GdFe2 (space group Fd-3m) by PBEsol → calculated density 9.91 g/cm^3, formation energy with respect to competing phases -31 meV per atom, electronic DOS g(E$_{F}$) 0.92 per eV per atom
Bi2Fe4O9 (space group Pbam) by r²SCAN+U → calculated density 6.35 g/cm^3, formation energy with respect to competing phases 0 meV per atom [expt.: density = 6.51 g/cm³ (orthorhombic, ceramic)]
LaPdGa3 (space group I-4m2) by r²SCAN+rVV10 → calculated density 7.77 g/cm^3, formation energy with respect to competing phases 47 meV per atom, energy of cohesion 4.33 eV/atom, electronic DOS g(E$_{F}$) 0.37 per eV per atom
RbCuO$_{2}$ (space group Cmcm) by r²SCAN+U → calculated density 3.87 g/cm^3, formation energy with respect to competing phases -32 meV per atom
Ti6C3O2 (space group C2/m) by r2SCAN → calculated density 4.98 g/cm^3, formation energy with respect to competing phases -40 meV per atom, energy of cohesion 6.83 eV/atom, electronic DOS g(E$_{F}$) 0.31 per eV per atom
α-BeSO$_{4}$ by r2SCAN → calculated density 2.50 g/cm^3, formation energy with respect to competing phases -185 meV per atom, energy of cohesion 5.00 eV/atom [expt.: density = 2.443 g/cm³ (tetragonal)]
Gd3Cu3Sb4 (space group I-43d) by r2SCAN → calculated density 8.55 g/cm^3, formation energy with respect to competing phases -3 meV per atom, energy of cohesion 4.21 eV/atom
Fe$_{6}$SiB$_{2}$ (space group Immm) by r2SCAN → calculated density 7.11 g/cm^3, formation energy with respect to competing phases 73 meV per atom, energy of cohesion 5.19 eV/atom, electronic DOS g(E$_{F}$) 0.62 per eV per atom
CaCuBi (space group P63/mmc) by r2SCAN → calculated density 6.98 g/cm^3, formation energy with respect to competing phases 50 meV per atom, energy of cohesion 3.33 eV/atom, electronic DOS g(E$_{F}$) 0.03 per eV per atom
SrIr$_{2}$In$_{5}$ (space group Immm) by r2SCAN → calculated density 9.27 g/cm^3, formation energy with respect to competing phases 23 meV per atom, energy of cohesion 3.90 eV/atom, electronic DOS g(E$_{F}$) 0.46 per eV per atom
Ni2SiO4 (space group Fd-3m) by r²SCAN+U → calculated density 5.32 g/cm^3, formation energy with respect to competing phases -7 meV per atom [expt.: density = 5.351 g/cm³ (spinel, single crystal, 298 K)]
LiSrGe$_{2}$ (space group Pnma) by r2SCAN → calculated density 4.30 g/cm^3, formation energy with respect to competing phases -47 meV per atom, energy of cohesion 3.39 eV/atom, electronic DOS g(E$_{F}$) 0.25 per eV per atom
RhSb (space group Pnma) by r2SCAN → calculated density 10.01 g/cm^3, energy of cohesion 4.52 eV/atom, electronic DOS g(E$_{F}$) 0.372 per eV per atom [expt.: density = 10.27 g/cm³ (X-ray density)]
Mn3FeAl4 (space group I4/mmm) by r2SCAN → calculated density 5.00 g/cm^3, formation energy with respect to competing phases 2 meV per atom, energy of cohesion 3.90 eV/atom, electronic DOS g(E$_{F}$) 0.59 per eV per atom
Y$_{2}$AsS (space group R$\bar{3}$m) by r2SCAN → calculated density 5.16 g/cm^3, formation energy with respect to competing phases 2 meV per atom, energy of cohesion 5.59 eV/atom, electronic DOS g(E$_{F}$) 0.30 per eV per atom
ordered MgTe$_{0.25}$Se$_{0.75}$ (space group I$\bar{4}$2m) by r²SCAN+rVV10 → calculated density 3.46 g/cm^3, formation energy with respect to competing phases 29 meV per atom, energy of cohesion 3.57 eV/atom
PdSe$_{6}$I$_{2}$ (space group P$\bar{1}$) by optB86b-vdW → calculated density 5.49 g/cm^3, formation energy with respect to competing phases 31 meV per atom
NaNi$_{4}$As$_{12}$ (space group Im$\bar{3}$) by r2SCAN → calculated density 6.49 g/cm^3, formation energy with respect to competing phases 45 meV per atom, energy of cohesion 3.40 eV/atom, electronic DOS g(E$_{F}$) 0.68 per eV per atom
Sc7In3N2 (space group Cmmm) by r2SCAN → calculated density 5.11 g/cm^3, formation energy with respect to competing phases 34 meV per atom, energy of cohesion 4.86 eV/atom, electronic DOS g(E$_{F}$) 0.47 per eV per atom
PtVO$_{4}$ (space group Cmmm) by r²SCAN+U+rVV10 → calculated density 8.34 g/cm^3, formation energy with respect to competing phases 6 meV per atom
CsLi$_{2}$Sb (space group Pmmn) by r²SCAN+rVV10 → calculated density 3.56 g/cm^3, formation energy with respect to competing phases -22 meV per atom, energy of cohesion 2.41 eV/atom
SrMg$_{2}$Bi$_{2}$ (space group P$\bar{3}$m1) by r2SCAN → calculated density 5.75 g/cm^3, formation energy with respect to competing phases -107 meV per atom, energy of cohesion 2.71 eV/atom
YCrB$_{4}$ (space group Pbam), no spin by r²SCAN+rVV10 → calculated density 5.27 g/cm^3, energy of cohesion 6.23 eV/atom [expt.: YCrB4 (YCrB4 type, Pbam): density = 5.14 g/cm³]
Na$_{2}$HfSi$_{2}$O$_{7}$ (space group P$\bar{1}$) by r2SCAN → calculated density 4.39 g/cm^3, formation energy with respect to competing phases -11 meV per atom, energy of cohesion 6.17 eV/atom